DFT results

Task: estimate the PBEsol result for BaAgAsTe3 (P21/m) (remark: without LO-TO splitting).
Answer: highest-frequency Γ mode without LO–TO splitting 173 cm⁻¹

Task: estimate the rVV10 result for SnBiSe (P3m1) (remark: without LO-TO splitting).
Answer: highest-frequency Γ mode without LO–TO splitting 150 cm⁻¹

Q: What does PET-MAD-S 1.6 (machine-learned potential) give for Ir4CuAl5 (P4/mmm) (remark: without LO-TO splitting)?
A: The highest-frequency Γ mode without LO–TO splitting is 423 cm⁻¹.

Q: What does PBEsol give for Sc6PAs5 (C2/m) (remark: without LO-TO splitting)?
A: The highest-frequency Γ mode without LO–TO splitting is 300 cm⁻¹.

Task: estimate the SevenNet-0 (machine-learned potential) result for RuBiAs (P21/c) (remark: without LO-TO splitting).
Answer: highest-frequency Γ mode without LO–TO splitting 241 cm⁻¹

Task: estimate the MACE-MPA-0+D3(BJ) (machine-learned potential) result for RbKZn2P2 (P-3m1) (remark: without LO-TO splitting).
Answer: highest-frequency Γ mode without LO–TO splitting 298 cm⁻¹

Q: What does PBEsol give for Ba2AuN (R-3m) (remark: without LO-TO splitting)?
A: The highest-frequency Γ mode without LO–TO splitting is 336 cm⁻¹.

Task: estimate the PBEsol result for YIr3 (C2/m) (remark: without LO-TO splitting).
Answer: highest-frequency Γ mode without LO–TO splitting 240 cm⁻¹

Q: What does PET-MAD-S 1.6 (machine-learned potential) give for Rb2CuAuCl2Br4 (I4/mmm) (remark: without LO-TO splitting)?
A: The highest-frequency Γ mode without LO–TO splitting is 385 cm⁻¹.

Task: estimate the r2SCAN result for CoPd4Al5 (P4/mmm) (remark: without LO-TO splitting).
Answer: highest-frequency Γ mode without LO–TO splitting 393 cm⁻¹

Task: estimate the PBEsol result for MnFe3PtPd (Pmm2) (remark: doubtful; without LO-TO splitting).
Answer: highest-frequency Γ mode without LO–TO splitting 252 cm⁻¹

Task: estimate the MACE-MPA-0 (machine-learned potential) result for Ru3CuAl6 (Amm2) (remark: without LO-TO splitting).
Answer: highest-frequency Γ mode without LO–TO splitting 379 cm⁻¹

Q: What does PBEsol give for Ba3Sr3Mg2 (Immm) (remark: without LO-TO splitting)?
A: The highest-frequency Γ mode without LO–TO splitting is 162 cm⁻¹.

Task: estimate the MACE-MPA-0 (machine-learned potential) result for RhPt2Cu8 (C2/m) (remark: without LO-TO splitting).
Answer: highest-frequency Γ mode without LO–TO splitting 213 cm⁻¹

Q: What does PET-OMat-S (machine-learned potential) give for PtPd3Ni4 (I4/mmm) (remark: without LO-TO splitting)?
A: The highest-frequency Γ mode without LO–TO splitting is 238 cm⁻¹.

Q: What does PBEsol give for Ti4InGa (C2/m) (remark: without LO-TO splitting)?
A: The highest-frequency Γ mode without LO–TO splitting is 284 cm⁻¹.

Task: estimate the PET-OMat-S (machine-learned potential) result for MgRuGa2 (P21/c) (remark: without LO-TO splitting).
Answer: highest-frequency Γ mode without LO–TO splitting 273 cm⁻¹

Task: estimate the PBEsol result for K2CaBr4 (C2/m) (remark: without LO-TO splitting).
Answer: highest-frequency Γ mode without LO–TO splitting 209 cm⁻¹

Q: What does PBEsol give for TaPd (P4/mmm) (remark: without LO-TO splitting)?
A: The highest-frequency Γ mode without LO–TO splitting is 182 cm⁻¹.

Q: What does MACE-MPA-0 (machine-learned potential) give for Ti2Cr2C3 (R-3m) (remark: without LO-TO splitting)?
A: The highest-frequency Γ mode without LO–TO splitting is 630 cm⁻¹.

Task: estimate the PBEsol result for LaAg3Al (I4mm) (remark: without LO-TO splitting).
Answer: highest-frequency Γ mode without LO–TO splitting 302 cm⁻¹

Task: estimate the MACE-MPA-0 (machine-learned potential) result for Ta3Nb2W5 (P2/m) (remark: without LO-TO splitting).
Answer: highest-frequency Γ mode without LO–TO splitting 232 cm⁻¹

Task: estimate the PBEsol result for BaAgGa3 (I4mm) (remark: without LO-TO splitting).
Answer: highest-frequency Γ mode without LO–TO splitting 173 cm⁻¹

Task: estimate the PBEsol result for La3Rh2AgIn3 (P-62m) (remark: without LO-TO splitting).
Answer: highest-frequency Γ mode without LO–TO splitting 166 cm⁻¹

Q: What does PET-OMat-S (machine-learned potential) give for TiPd2Sn (I4/mmm) (remark: without LO-TO splitting)?
A: The highest-frequency Γ mode without LO–TO splitting is 185 cm⁻¹.

Q: What does BEEF-vdW give for Ti3Ru (Fm-3m) (remark: without LO-TO splitting)?
A: The highest-frequency Γ mode without LO–TO splitting is 254 cm⁻¹.

Task: estimate the SevenNet-l3i5 (machine-learned potential) result for HfTi4C2N3 (I4mm) (remark: without LO-TO splitting).
Answer: highest-frequency Γ mode without LO–TO splitting 693 cm⁻¹

Q: What does PET-MAD-S 1.6 (machine-learned potential) give for MgYPt2 (P4/mmm) (remark: doubtful: it relaxed to a cell whose proportions differ from the given one's by over 8%; without LO-TO splitting)?
A: The highest-frequency Γ mode without LO–TO splitting is 291 cm⁻¹.

Q: What does PBEsol give for CaCu4Zn4 (I4/m) (remark: without LO-TO splitting)?
A: The highest-frequency Γ mode without LO–TO splitting is 286 cm⁻¹.

Q: What does LDA give for AgZnAsO4 (I-4) (remark: doubtful: it relaxed to a cell whose proportions differ from the given one's by over 8%; without LO-TO splitting)?
A: The highest-frequency Γ mode without LO–TO splitting is 750 cm⁻¹.

Task: estimate the rVV10 result for Ca2PbBr6 (C2/m) (remark: without LO-TO splitting).
Answer: highest-frequency Γ mode without LO–TO splitting 222 cm⁻¹

Q: What does PBEsol give for Zn5SSe3Te (R3m) (remark: without LO-TO splitting)?
A: The highest-frequency Γ mode without LO–TO splitting is 317 cm⁻¹.